Simulation summary

formula & system & method & remark & result \\
\hline
low-density amorphous InGaZnO$_{4}$ (5.24 g/cm³) & In atom (neighbours O at 2.08, 2.14, 2.26 and 2.31 Å; nearest metal Zn at 3.21 Å; 1.8 Å from the defect) with the most spin in its sphere at an O vacancy (charge +1; the missing O was bonded to 1 In, 1 Ga and 1 Zn; nearest metals In at 1.8 Å, Zn at 2.1 Å, Ga at 2.8 Å, In at 3.0 Å and Ga at 3.3 Å) & r²SCAN & not checked against measurements; a learned potential made the glass; this method's Ga and In couplings were 30 to 70% too small in two measured radicals; the isotropic part lacks core polarization; this form is never the stable one in HSE06 & ¹¹⁵In hyperfine tensor average (A$_{xx}$ + A$_{yy}$ + A$_{zz}$)/3 4880 MHz; ¹¹⁵In A-tensor principal value (smallest by absolute value) 4790 MHz; ¹¹⁵In HFCC (intermediate-magnitude principal component) 4791 MHz; largest-magnitude eigenvalue of the In-115 hyperfine matrix 5059 MHz \\
In-Ga-O in the amorphous phase (In:Ga at. ratio 1:5) & In atom (neighbours O at 2.07, 2.10, 2.14 and 2.18 Å; nearest metal Ga at 2.90 Å; 3.94 Å from the defect) with the most spin in its sphere at an O vacancy holding one H (charge 0; as H on metal; the missing O was bonded to 1 In and 2 Ga; nearest metals Ga at 1.8 Å, In at 2.1 Å, Ga at 2.7 Å, Ga at 3.5 Å and Ga at 3.6 Å) & LAK on r2SCAN geometries & not checked against measurements; a learned potential made the glass; it may ionize in a larger cell; the isotropic part lacks core polarization; this form is never the stable one in HSE06 & ¹¹⁵In hyperfine tensor average (A$_{xx}$ + A$_{yy}$ + A$_{zz}$)/3 5183 MHz; ¹¹⁵In A-tensor principal value (smallest by absolute value) 5121 MHz; ¹¹⁵In HFCC (intermediate-magnitude principal component) 5133 MHz; largest-magnitude eigenvalue of the In-115 hyperfine matrix 5294 MHz \\
amorphous In-Ga-Zn oxide (In:Ga:Zn = 3:1:2) & In atom (neighbours O at 2.07, 2.10, 2.14 and 2.22 Å; nearest metal Zn at 3.23 Å; 2.11 Å from the defect) at an O vacancy (charge +1; the missing O was bonded to 2 In and 1 Ga; nearest metals Ga at 1.7 Å, In at 2.1 Å, In at 2.4 Å, Ga at 3.4 Å and Zn at 3.5 Å) & HSE06 on r2SCAN geometries & not checked against measurements; a learned potential made the glass; this method's Ga and In couplings were 30 to 70% too small in two measured radicals; the isotropic part lacks core polarization; this form is never the stable one in HSE06 & ¹¹⁵In hyperfine tensor average (A$_{xx}$ + A$_{yy}$ + A$_{zz}$)/3 917 MHz; ¹¹⁵In A-tensor principal value (smallest by absolute value) 888 MHz; ¹¹⁵In HFCC (intermediate-magnitude principal component) 891 MHz; largest-magnitude eigenvalue of the In-115 hyperfine matrix 972 MHz \\
In-Ga-O in the amorphous phase (In:Ga at. ratio 1:2) & In atom (neighbours O at 2.11, 2.16, 2.18, 2.20, 2.24 and 2.28 Å; nearest metal Ga at 2.95 Å; 4.35 Å from the defect) at an O vacancy (charge +1; the missing O was bonded to 3 Ga; nearest metals Ga at 1.8 Å, Ga at 2.3 Å, Ga at 2.7 Å, Ga at 2.9 Å and Ga at 3.0 Å) & r²SCAN & not checked against measurements; a learned potential made the glass; it may ionize in a larger cell; this method's Ga and In couplings were 30 to 70% too small in two measured radicals; the isotropic part lacks core polarization; this form is never the stable one in HSE06 & ¹¹⁵In hyperfine tensor average (A$_{xx}$ + A$_{yy}$ + A$_{zz}$)/3 91.4 MHz; ¹¹⁵In A-tensor principal value (smallest by absolute value) 91.0 MHz; ¹¹⁵In HFCC (intermediate-magnitude principal component) 91.1 MHz; largest-magnitude eigenvalue of the In-115 hyperfine matrix 92.0 MHz \\
amorphous indium gallium zinc oxide with an atomic ratio of In:Ga:Zn = 1:2:1 & In atom (neighbours O at 2.10, 2.12, 2.16, 2.19, 2.20 and 2.23 Å; nearest metal Ga at 2.92 Å; 4.33 Å from the defect) at an O vacancy (charge +1; the missing O was bonded to 1 In and 2 Ga; nearest metals In at 1.7 Å, Ga at 2.0 Å, Ga at 2.0 Å, Ga at 3.6 Å and Ga at 3.8 Å) & HSE06 on r2SCAN geometries & not checked against measurements; a learned potential made the glass; this method's Ga and In couplings were 30 to 70% too small in two measured radicals; the isotropic part lacks core polarization; this form is never the stable one in HSE06 & ¹¹⁵In hyperfine tensor average (A$_{xx}$ + A$_{yy}$ + A$_{zz}$)/3 53.0 MHz; ¹¹⁵In A-tensor principal value (smallest by absolute value) 52.5 MHz; ¹¹⁵In HFCC (intermediate-magnitude principal component) 53.0 MHz; largest-magnitude eigenvalue of the In-115 hyperfine matrix 53.6 MHz \\
In-Ga-O in the amorphous phase (In:Ga at. ratio 1:1) & In atom (neighbours O at 2.07, 2.12, 2.15, 2.20 and 2.34 Å; nearest metal Ga at 2.93 Å; 2.23 Å from the defect) at an O vacancy (charge +1; the missing O was bonded to 3 In and 1 Ga; nearest metals In at 2.1 Å, In at 2.2 Å, In at 2.5 Å, Ga at 3.2 Å and Ga at 3.2 Å) & LAK on r2SCAN geometries & not checked against measurements; a learned potential made the glass; the isotropic part lacks core polarization; this form is never the stable one in HSE06 & ¹¹⁵In hyperfine tensor average (A$_{xx}$ + A$_{yy}$ + A$_{zz}$)/3 737 MHz; ¹¹⁵In A-tensor principal value (smallest by absolute value) 706 MHz; ¹¹⁵In HFCC (intermediate-magnitude principal component) 710 MHz; largest-magnitude eigenvalue of the In-115 hyperfine matrix 796 MHz \\
amorphous indium gallium zinc oxide with an atomic ratio of In:Ga:Zn = 1:1:2 & In atom (neighbours O at 2.13, 2.16, 2.18 and 2.24 Å; nearest metal Zn at 3.23 Å; 1.96 Å from the defect) with the most spin in its sphere at an O vacancy (charge +1; the missing O was bonded to 2 In and 2 Zn; nearest metals Zn at 1.9 Å, In at 2.0 Å, In at 2.5 Å, Zn at 3.0 Å and Ga at 3.4 Å) & r²SCAN & not checked against measurements; a learned potential made the glass; this method's Ga and In couplings were 30 to 70% too small in two measured radicals; the isotropic part lacks core polarization; this form is never the stable one in HSE06 & ¹¹⁵In hyperfine tensor average (A$_{xx}$ + A$_{yy}$ + A$_{zz}$)/3 3033 MHz; ¹¹⁵In A-tensor principal value (smallest by absolute value) 2954 MHz; ¹¹⁵In HFCC (intermediate-magnitude principal component) 2956 MHz; largest-magnitude eigenvalue of the In-115 hyperfine matrix 3190 MHz \\
amorphous indium gallium zinc oxide with an atomic ratio of In:Ga:Zn = 3:1:1 & In atom (neighbours O at 2.01, 2.04, 2.06 and 2.16 Å; nearest metal Ga at 3.13 Å; 2.31 Å from the defect) at an O vacancy (charge +1; the missing O was bonded to 2 In and 1 Ga; nearest metals In at 1.7 Å, Ga at 2.0 Å, In at 2.3 Å, In at 3.0 Å and In at 3.4 Å) & r²SCAN & not checked against measurements; a learned potential made the glass; it may ionize in a larger cell; this method's Ga and In couplings were 30 to 70% too small in two measured radicals; the isotropic part lacks core polarization; this form is never the stable one in HSE06 & ¹¹⁵In hyperfine tensor average (A$_{xx}$ + A$_{yy}$ + A$_{zz}$)/3 236 MHz; ¹¹⁵In A-tensor principal value (smallest by absolute value) 225 MHz; ¹¹⁵In HFCC (intermediate-magnitude principal component) 226 MHz; largest-magnitude eigenvalue of the In-115 hyperfine matrix 257 MHz \\
In-Zn-O in the amorphous phase (In:Zn at. ratio 1:2) & In atom (neighbours O at 2.08, 2.09, 2.17, 2.23 and 2.28 Å; nearest metal Zn at 3.08 Å; 2.8 Å from the defect) at interstitial H (charge 0; as H on metal; nearest metals Zn at 1.7 Å, Zn at 1.8 Å, In at 2.8 Å, Zn at 2.9 Å and Zn at 3.3 Å) & LAK on r2SCAN geometries & a learned potential made the glass; the structure isn't a minimum in HSE06; the isotropic part lacks core polarization; this form is never the stable one in HSE06 & ¹¹⁵In hyperfine tensor average (A$_{xx}$ + A$_{yy}$ + A$_{zz}$)/3 -47.3 MHz; ¹¹⁵In A-tensor principal value (smallest by absolute value) -46.6 MHz; ¹¹⁵In HFCC (intermediate-magnitude principal component) -46.8 MHz; largest-magnitude eigenvalue of the In-115 hyperfine matrix -48.6 MHz \\
amorphous indium gallium zinc oxide with an atomic ratio of In:Ga:Zn = 2:1:1 & In atom (neighbours O at 2.11, 2.17, 2.17, 2.18 and 2.21 Å; nearest metal Ga at 3.11 Å; 2.64 Å from the defect) at an O vacancy holding one H (charge 0; as H on metal; the missing O was bonded to 3 In and 1 Zn; nearest metals Ga at 1.7 Å, In at 1.8 Å, In at 2.3 Å, Zn at 2.9 Å and In at 3.6 Å) & r²SCAN & not checked against measurements; a learned potential made the glass; this method's Ga and In couplings were 30 to 70% too small in two measured radicals; the isotropic part lacks core polarization; this form is never the stable one in HSE06 & ¹¹⁵In hyperfine tensor average (A$_{xx}$ + A$_{yy}$ + A$_{zz}$)/3 135 MHz; ¹¹⁵In A-tensor principal value (smallest by absolute value) 131 MHz; ¹¹⁵In HFCC (intermediate-magnitude principal component) 131 MHz; largest-magnitude eigenvalue of the In-115 hyperfine matrix 143 MHz \\
amorphous indium gallium zinc oxide with an atomic ratio of In:Ga:Zn = 4:1:1 & metal with the most spin at an O vacancy holding one H (charge 0; with one electron trapped on metals) & r²SCAN & not checked against measurements; a learned potential made the glass; this method's Ga and In couplings were 30 to 70% too small in two measured radicals; the isotropic part lacks core polarization; such forms are almost never the stable ones; some sites may ionize in a larger cell; some sites aren't minima in HSE06 & isotropic ¹¹⁵In hyperfine coupling (mean over 4 sites where that is In) 2824 MHz; A$_{iso}$(¹¹⁵In) (min. of 4 sites where that metal is In) 1502 MHz; ¹¹⁵In isotropic hyperfine constant A$_{iso}$ (highest of the 4 sites at which that atom is In) 4590 MHz; scatter (1σ) of the isotropic ¹¹⁵In hyperfine coupling (over 4 sites where that is In) 1463 MHz \\
amorphous In-Ga-Zn oxide (In:Ga:Zn = 1:4:1) & In atom (neighbours O at 2.17, 2.19, 2.21, 2.29, 2.29 and 2.34 Å; nearest metal Ga at 3.18 Å; 2.3 Å from the defect) at an O vacancy holding one H (charge 0; as H on metal; the missing O was bonded to 1 In, 2 Ga and 1 Zn; nearest metals Ga at 1.8 Å, Zn at 2.1 Å, In at 2.3 Å, Ga at 2.5 Å and Ga at 3.5 Å) & LAK on r2SCAN geometries & not checked against measurements; a learned potential made the glass; it may ionize in a larger cell; the isotropic part lacks core polarization; this form is never the stable one in HSE06 & ¹¹⁵In hyperfine tensor average (A$_{xx}$ + A$_{yy}$ + A$_{zz}$)/3 226 MHz; ¹¹⁵In A-tensor principal value (smallest by absolute value) 224 MHz; ¹¹⁵In HFCC (intermediate-magnitude principal component) 224 MHz; largest-magnitude eigenvalue of the In-115 hyperfine matrix 230 MHz \\
amorphous indium gallium zinc oxide with an atomic ratio of In:Ga:Zn = 2:1:2 & In atom (neighbours O at 2.01, 2.06, 2.08 and 2.09 Å; nearest metal Ga at 3.20 Å; 2.88 Å from the defect) at interstitial H (charge 0; as H on metal; nearest metals Zn at 1.7 Å, Ga at 2.0 Å, In at 2.9 Å, In at 3.0 Å and Ga at 3.2 Å) & r²SCAN & a learned potential made the glass; the structure isn't a minimum in HSE06; this method's Ga and In couplings were 30 to 70% too small in two measured radicals; the isotropic part lacks core polarization; this form is never the stable one in HSE06 & ¹¹⁵In hyperfine tensor average (A$_{xx}$ + A$_{yy}$ + A$_{zz}$)/3 -25.9 MHz; ¹¹⁵In A-tensor principal value (smallest by absolute value) -25.6 MHz; ¹¹⁵In HFCC (intermediate-magnitude principal component) -25.7 MHz; largest-magnitude eigenvalue of the In-115 hyperfine matrix -26.3 MHz \\
In-Zn-O in the amorphous phase (In:Zn at. ratio 2:1) & In atom (neighbours O at 2.12, 2.15, 2.19, 2.20 and 2.25 Å; nearest metal In at 3.17 Å; 4.87 Å from the defect) at an O vacancy (charge +1; the missing O was bonded to 3 In; nearest metals In at 1.9 Å, In at 2.1 Å, In at 2.2 Å, Zn at 3.5 Å and Zn at 3.6 Å) & r²SCAN & not checked against measurements; a learned potential made the glass; the structure isn't a minimum in HSE06; it may ionize in a larger cell; this method's Ga and In couplings were 30 to 70% too small in two measured radicals; the isotropic part lacks core polarization; this form is never the stable one in HSE06 & ¹¹⁵In hyperfine tensor average (A$_{xx}$ + A$_{yy}$ + A$_{zz}$)/3 96.2 MHz; ¹¹⁵In A-tensor principal value (smallest by absolute value) 94.3 MHz; ¹¹⁵In HFCC (intermediate-magnitude principal component) 94.8 MHz; largest-magnitude eigenvalue of the In-115 hyperfine matrix 99.4 MHz \\
amorphous indium gallium zinc oxide with an atomic ratio of In:Ga:Zn = 1:3:2 & In atom (neighbours O at 2.07, 2.15, 2.21, 2.23 and 2.24 Å; nearest metal Zn at 3.16 Å; 5.44 Å from the defect) at an O vacancy (charge +1; the missing O was bonded to 1 In, 1 Ga and 1 Zn; nearest metals In at 2.3 Å, Zn at 2.3 Å, Ga at 2.6 Å, Zn at 3.2 Å and Ga at 3.6 Å) & r²SCAN & not checked against measurements; a learned potential made the glass; it may ionize in a larger cell; this method's Ga and In couplings were 30 to 70% too small in two measured radicals; the isotropic part lacks core polarization; this form is never the stable one in HSE06 & ¹¹⁵In hyperfine tensor average (A$_{xx}$ + A$_{yy}$ + A$_{zz}$)/3 106 MHz; ¹¹⁵In A-tensor principal value (smallest by absolute value) 105 MHz; ¹¹⁵In HFCC (intermediate-magnitude principal component) 106 MHz; largest-magnitude eigenvalue of the In-115 hyperfine matrix 107 MHz \\
amorphous indium gallium zinc oxide with an atomic ratio of In:Ga:Zn = 2:3:1 & In atom (neighbours O at 2.07, 2.08, 2.18, 2.27 and 2.29 Å; nearest metal In at 3.12 Å; 4.51 Å from the defect) at an O vacancy (charge +1; the missing O was bonded to 3 In; nearest metals In at 2.0 Å, In at 2.1 Å, In at 2.5 Å, Zn at 3.4 Å and Ga at 3.5 Å) & LAK on r2SCAN geometries & not checked against measurements; a learned potential made the glass; the isotropic part lacks core polarization; this form is never the stable one in HSE06 & ¹¹⁵In hyperfine tensor average (A$_{xx}$ + A$_{yy}$ + A$_{zz}$)/3 130 MHz; ¹¹⁵In A-tensor principal value (smallest by absolute value) 128 MHz; ¹¹⁵In HFCC (intermediate-magnitude principal component) 128 MHz; largest-magnitude eigenvalue of the In-115 hyperfine matrix 133 MHz \\